Calculated properties

- ordered PbS0.6Se0.4 in Imm2: DFT (PBE) E_f -0.55 eV per atom